First-principles data

| compound | space group | system | functional | remark | result |
|---|---|---|---|---|---|
| NW | Pm-3m | substitutional Ta on the W site (Ta_W), Δμi ≤ 0 and vacancy E_f ≥ 0 as the only bounds on the rich limits, no limits from other compounds | RPBE on r2SCAN geometries | not checked against measurements | defect formation energy of dissolved Ta, W-rich chemical potentials, bulk Ta reference -0.98 eV; defect formation energy of dissolved Ta, N-rich chemical potentials, bulk Ta reference -1.45 eV |
| SiHI2 on Ni/Si-terminated NiSi(111) with 1.7 preadsorbed CH2CHCH2 per nm² | - | slab cell with a surface area of 1.16 nm² | r2SCAN+rVV10//rev-vdW-DF2 | the same calculation in rev-vdW-DF2 missed its lab check on clean surfaces; an adsorbed state may be short-lived | reaction energy to form it from the gases HI, SiH4 and H2 -2.86 eV; adsorption energy penalty vs. the clean surface (positive = weaker binding) 0.07 eV |
| θ-Al2O3 | C2/m | Sn_i diffusion, path: the lowest for long-range travel along one line, charge 0 | r2SCAN | a rival form or path lies close; not checked against measurements | diffusion barrier at -1.5% volume change under isotropic (hydrostatic) strain 0.560 eV; diffusion barrier at +1.5% volume change under isotropic (hydrostatic) strain 0.443 eV; activation energy for migration under -2% biaxial strain in the (001) plane 0.510 eV; activation energy for migration with uniaxial stress along [100] giving -1% strain 0.530 eV; activation energy for migration with uniaxial stress along [100] giving +1% strain 0.472 eV |
| 4H-CSi | - | Ga–O complex (Ga_Si–O_i), 4H polytype, charge 0, spin 1/2, on the quasi-cubic site of Si, about Cs symmetry, nucleus: C with 4 Si at 1.86 to 1.90 Å, 2.83 Å from the atom with the most spin, mean of 2 alike | DD-PBE0 on HSE06 geometries | - | carbon-13 contact hyperfine coupling 20.0 MHz; ¹³C anisotropic hyperfine parameter b (A∥ = a + 2b) 3.89 MHz; Voronoi spin population of the atom 0.036 electrons |
| amorphous indium gallium zinc oxide with an atomic ratio of In:Ga:Zn = 1:2:1 | - | O atom (bonded to 2 Ga and 1 Zn; to 2 Ga and 2 Zn without the defect; 1.80 Å from the defect) at an O vacancy holding two H (charge +2; as one H on metal and a hydroxyl; the missing O was bonded to 2 Ga and 1 Zn; nearest metals Ga at 1.6 Å, Zn at 2.7 Å, Ga at 2.8 Å, Ga at 2.8 Å and Ga at 3.1 Å) | r2SCAN | such values missed their lab check; a learned potential made the glass; the sign means little, as η is near 1 | C_Q (e²qQ/h) of ¹⁷O -3.66 MHz; quadrupolar asymmetry 0.96 |
| cubic AsB | - | interstitial Fe atom (Fe_i), net charge: +1, unpaired electrons: 3, free-carrier scattering omitted | PBEsol (partly with r2SCAN force constants) + T-matrix and Boltzmann transport | the same calculation in r2SCAN missed its lab check on dopants that give free carriers; leaves out scattering by the defect's spin or reorientation; rough, as its electronic state depends on the k-points; sensitive to a small gap between the defect's levels | lattice heat conductivity for 1 × 10¹⁷ defects per cubic centimetre at 300 K 1220 W m-1 K-1; phonon thermal conductivity at 300 K and a defect density of 1 × 10¹⁸ cm⁻³ 1010 W m-1 K-1; lattice heat conductivity for 1 × 10¹⁹ defects per cubic centimeter at 300 K 433 W m-1 K-1; κ_latt(300 K) at a defect concentration of 1×10²⁰ cm⁻³ 133 W m-1 K-1; κL at 300 K with 1 × 10²¹ defects/cm³ 56.0 W m-1 K-1 |
| CuI | F-43m | shear plane (111), shear direction [-1-12], remaining stresses zero | r2SCAN | - | d(Cu–I) of the most stretched bond at shear strain γ = 17.5% 2.641 Å; d(Cu–I) of the most stretched bond at shear strain γ = 21% 2.663 Å; d(Cu–I) of the most stretched bond at shear strain γ = 24.5% 2.694 Å; d(Cu–I) of the most stretched bond at shear strain γ = 28% 2.747 Å; d(Cu–I) of the most stretched bond at shear strain γ = 29.8% 2.788 Å; d(Cu–I) of the most stretched bond at shear strain γ = 31.5% 2.853 Å |
| amorphous HfO2 with 6.7 OH groups/nm² | - | Si atom (bonded to 3 Cl and Si, and to 2 O of the surface) of intact adsorbed Si2Cl6, surface coverage 0.84 nm⁻² | r2SCAN on r2SCAN+rVV10 geometries | one small patch, and a learned potential made the glass; at best metastable, as a reacted form is lower | Si Bader charge (ground state) 2.56 e; final-state partial charge on Si from Bader analysis, including the charge of the core hole 1.68 e; Bader electrons gained by the adsorbate upon core-hole creation (overestimates the charge transfer) 0.35 |
| α-cristobalite SiO2(101) surface with 4.9 single silanol groups per nm² | - | band of the Hf-O stretch of O bonded to B and Hf (one mode per cell) at the reacting site after the step B-O-H* + HfCl4 → B-O-HfCl3* + HCl (earlier: BCl3 binds at O-H and loses Cl as HCl, then H2O replaces the grafted group's Cl with OH, releasing HCl (twice)), 1.6 nm² per periodic cell | r2SCAN+rVV10 | such values missed their lab check in r2SCAN+rVV10; the product may have lower forms; less sure, as it couples to atoms that were held | ω_harm 622 cm-1 |
| polar orthorhombic (Pca21) Hf0.5Zr0.5O2 with Ag on 6.25% of the cation sites and compensating vacancies on 4.69% of the O sites | - | stress-free, one quasi-random Hf15Zr15Ag2O61 cell | r2SCAN+rVV10 | - | unit-cell volume per cation site 33.67 Å^3; average polar anion displacement relative to the fluorite structure 0.225 Å |
| elementary step SiH3CH3* → CH3* + SiH3* on CoSi(100) (Co/Si termination) precovered with 3.4 CH2CHCH2 per nm² | - | slab cell with a surface area of 1.17 nm² | harmonic transition-state theory on optB88-vdW//rev-vdW-DF2 | the same calculation in rev-vdW-DF2 missed its lab check on clean surfaces' barriers; the layer rearranges into a higher form than its reference, and a lower one may exist | lg(k_fwd/s⁻¹) at 200 °C -0.5; lg(k_fwd/s⁻¹) at 300 °C 1.7; lg(k_fwd/s⁻¹) at 400 °C 3.2; log10 of the reverse reaction rate per site in s⁻¹ at unit coverages and 300 °C 5.3; log10 of the reactive uptake coefficient at 300 °C, excluding site blocking by the layer -9.6 |
| AlF adsorbed on Ir(100) | - | slab cell with a surface area of 1.19 nm² | rev-vdW-DF2 | lies above a mixture of thinner and denser layers in rev-vdW-DF2 | WF at 5.0 per nm² 6.01 eV; Bader net charge per adsorbed species (mean) at 5.0/nm² 1.31 e |
| F/Al(111) at a coverage of 21.8 atoms/nm² | - | recoil ejection of AlF from the surface, whole-group outward normal kick of AlF (shared ligands counted), surface bonds 3 Al-Al + 5 Al-F + 1 F-Al, Al depth 1.01 Å below the highest atom, 0.83 nm² cell at 0 K | r2SCAN | - | avg. Bader charge (bonded Al neighbors, pre-kick) 2.34 e; avg. Bader charge (bonded F neighbors, pre-kick) -0.87 e |
| gas-phase dissociative electron attachment e⁻ + Sc(NMe2)2(OH) → Sc(NMe2)(OH)⁻ + NMe2 | - | - | r2SCAN-D4//ωB97X-D3(BJ) | not checked against measurements | reaction threshold energy from thermochemistry at 0 K 3.02 eV |
| O/Ru(0001) at θ = 1/4 ML, hcp hollow sites, (2×2) | - | band of the bend of CH bonded to two C and Ru (the 3rd highest in wavenumber of 7 such; 2 modes per cell) at the reacting site after the step RuCp2 → Ru(C5H5)* + C5H5*, 1.0 nm² per periodic cell | rev-vdW-DF2 | not checked against measurements; another conformer than in r2SCAN+rVV10; the product may have lower forms | infrared band strength per cell for out-of-plane polarisation 0.0 km/mol |
| A-La2O3 | - | substitutional F on the O site (F_O), on O bonded to 6 La at 2.73 Å on average, magnetization 1 μB per cell at charge 0 and 0 μB per cell at charge -1, not the lowest-energy form at charge -1 | DD-r2SCAN | the host itself traps this carrier about as well | ε(-/0) − Ev 5.61 eV; Ec − ε(-/0) 0.43 eV |
| intermediate of the gas-phase ligand exchange Sc(Me-amd)Cp2 + AlH3 → ScHCp2 + AlH2(Me-amd) | - | singlet, with both the old and the new bonds; Me-amd: N,N'-dimethylacetamidinate | ωB97X-D3(BJ) | - | r_Al–N (bond formed during the reaction) 1.91 Å; Mayer bond index of the Al-N bond that the reaction creates 0.74 |
| O interstitial near the SiO2/4H-SiC(11-20) interface | - | 1.1 Å into the 4H-SiC from interface 2, bonded to 2 Si at charge 0, bonded to 2 Si at charge -2, Fermi level at the VBM of 4H-SiC, against O2 molecules | HISS | one site in one model; its rebonding leaves an atom further out short of a bond; its depth differs with its charge; not checked against measurements | ΔHf (q = -1) 2.31 eV |
| a-HfSiO4 | - | reaction Hf-O + CH3OH → Hf-OCH3 + H-O of one molecule with one Hf-O bond, attack on Hf bonded to 6 O, cleaving one typical 2.02 Å bond to O that links 3 Hf, at 113° and 147° to that bond | transition-state theory on r2SCAN+rVV10 | not checked against measurements; a learned potential made the glass; other bonds change too; may be several orders of magnitude too high; the search is unsure in glasses with a metal; includes the molecule's move from another atom, where it may react more easily; the attacked bond doesn't fully break; no tunnelling or back reaction | log10 rate coefficient (s⁻¹, molecule already at the bond, 25 °C) 1.1 |
| wurtzite GaN | P63mc | Ca–Be complex (Ca_Ga–Be_i), charge +1, C1 but nearly Cs symmetry, further mode above the host's phonon bands: the 2nd highest of 2, largest on an N with 3 Ga and 1 Ca as neighbours | r2SCAN | further local modes may be missing | harmonic vibrational wavenumber 758 cm-1 |
| diamond cubic Si | Fd-3m | Al–Cr complex (Al_Si–Cr_i), N↑ − N↓ equivalent to 4 μB at q = +1 and 5 μB at q = 0 | r2SCAN | such energies were too low in their lab check | photon energy of vertical emission on electron capture at charge +1, if radiative 0.59 eV; vertical electron photoionization energy of the defect in charge state 0 0.69 eV; vertical PL energy, valence band hole captured by the defect at q = 0 0.09 eV; vertical optical transition energy for hole ionization at q = +1 0.19 eV |
| clean rutile TiO2 (110) surface | - | ordered monolayer of the amine C12H27N (R-NH2 → RNH2*, R = dodecyl) | optB88-vdW on rev-vdW-DF2 geometries | not checked against measurements; sensitive to the slab's thickness; a small difference, which magnifies errors; at one density or more, not every molecule is bonded to the surface | differential reaction energy per molecule from 3.49 to 5.23 molecules/nm² (negative = favorable) -2.0 eV |
| amorphous Ga-Zn-O with Ga:Zn = 1:2 | - | O atom (bonded to 2 Ga and 2 Zn; 3.53 Å from the defect) at an O vacancy holding one H (charge -1; as H on metal; the missing O was bonded to 1 Ga and 3 Zn; nearest metals Zn at 1.3 Å, Ga at 1.7 Å, Zn at 2.0 Å, Zn at 2.1 Å and Zn at 3.2 Å) | r2SCAN | not checked against measurements; a learned potential made the glass; it may ionize in a larger cell; metals trap two of the electrons, and in HSE06 such forms are almost never as stable as charge +1; without the cell's charged background, about 0.2 eV higher per unit of positive charge; with the core hole its sign may differ | O 1s binding energy shift without final-state effects, relative to the O average in the defect-free film -0.05 eV; initial-state O 1s core-level binding energy shift relative to the same atom in the defect-free structure -0.07 eV |
| BN | - | primary knock-on boron atom, hexagonal BN structure, bonded to 3 N, 192-atom cell at 0 K, at r2SCAN+rVV10's lattice, kicked about 3° off [11-20], 33° from pointing at a bonded neighbour, on a line that passes 0.1 Å from the B atom 2.5 Å ahead | r2SCAN molecular dynamics | not checked against measurements; from the kinematics of one head-on collision with a free atom | threshold H ion energy for any lasting displacement damage 248 eV; threshold He ion energy for any lasting displacement damage 98.3 eV; threshold B ion energy for any lasting displacement damage 77.5 eV; threshold F ion energy for any lasting displacement damage 83.8 eV; threshold Ar ion energy for any lasting displacement damage 116 eV; threshold As ion energy for any lasting displacement damage 176 eV |
| V_O carrying 2 extra H atoms near the SiO2 interface with the polar faces of Al0.25Ga0.75N | - | amorphous SiO2 on Al0.25Ga0.75N(0001) (metal polarity), interface 1, 1.0 Å into the SiO2 | TASK | one site in one model; the passivant doesn't stay bonded at the defect; includes a wider rearrangement of the stack; the same calculation in HSE06 missed its lab check | thermodynamic charge-state transition energy (+4/+2) from the valence band top of Al0.25Ga0.75N 0.48 eV |
| amorphous indium gallium zinc oxide with an atomic ratio of In:Ga:Zn = 4:1:1 | - | Ga atom (bonded to 4 O; 2.48 Å from the defect) at interstitial H (charge -1; as a hydroxyl; nearest metals Ga at 2.5 Å, Ga at 2.5 Å, In at 2.6 Å, In at 2.7 Å and In at 2.8 Å) | r2SCAN | such values missed their lab check; a learned potential made the glass; the structure isn't a minimum in HSE06; metals trap two of the electrons, and in HSE06 such forms are almost never as stable as charge +1 | ⁷¹Ga quadrupolar coupling constant C_Q 24.1 MHz; quadrupolar asymmetry 0.51 |
| wurtzite ZnO doped with 8.33% Cd on the cation sites | - | (0001) film, +3% biaxial strain, Zn44Cd4O48 SQS cell, homogeneous polarization switching via the h-BN-like structure | HSE06 on r2SCAN+rVV10 geometries | not checked against measurements | polarization reversal barrier 145.5 meV per formula unit |
| reactant complex of the gas-phase ligand exchange Ir(hfac)(CO)2 + AlCl3 → IrCl(CO)2 + Al(hfac)Cl2 | - | singlet; hfac: hexafluoroacetylacetonate | PBE0-D3(BJ)//ωB97X-D3(BJ) | not checked against measurements | H − H(separated reactants) at 298 K -52.1 kJ/mol |
| AlSb | F-43m | primary knock-on antimony atom, single 14.3 eV recoil along [0.17 -1 0.01] in a 144-atom cell at 0 K, 4-fold Al coordination, launched 48° from the vector to a bonded neighbour, initial line of flight passing 1.8 Å from the Al atom 4.8 Å ahead | r2SCAN molecular dynamics | - | PKA kinetic energy at t = 75.89 fs 4.94 eV; PKA kinetic energy at t = 117.34 fs 1.42 eV; PKA kinetic energy at t = 170.91 fs 0.41 eV; PKA kinetic energy at t = 258.56 fs 0.13 eV; PKA kinetic energy at t = 385.18 fs 0.20 eV; PKA kinetic energy at t = 574.35 fs 0.04 eV |
| gas-phase reaction of the rhodium amidinate complex Rh(Me-amd)(CO)2 with CH3 to form Rh(CH3NC(CH3)NCH2)(CO)2 and CH4 | - | Me-amd: N,N'-dimethylacetamidinate | r2SCAN-D4//ωB97X-D3(BJ) | the same calculation in ωB97M-V missed its lab check on transition metals' reaction enthalpies | reaction enthalpy ΔHr (298 K) -80.9 kJ/mol |
| amorphous indium gallium zinc oxide with an atomic ratio of In:Ga:Zn = 3:1:2 | - | O atom (bonded to 1 In, 1 Ga and 1 Zn; to 1 In, 1 Ga and 2 Zn without the defect; 3.16 Å from the defect) at interstitial H (charge -1; as H on metal; nearest metals Ga at 1.7 Å, In at 1.9 Å, In at 2.3 Å, Zn at 3.2 Å and Ga at 3.5 Å) | HSE06 on r2SCAN geometries | such values missed their lab check; a learned potential made the glass; usually not the lowest form at this charge; the sign means little, as η is near 1 | C_Q (e²qQ/h) of ¹⁷O 4.68 MHz |
| MFM capacitor at V = 0 (film: Pca21 ZrO2 (001), both electrodes: MoN (0001) with Mo termination) | - | 8 cation monolayers, single-domain state, abrupt contacts to NiAs-type MoN strained onto the film, P defined relative to centrosymmetric cubic fluorite | TASK on r2SCAN+rVV10 geometries | not checked against measurements; the electrode is strained by up to 7.6% | electric field in the film perpendicular to the interfaces (positive in the polarisation direction) 5.5 MV/cm |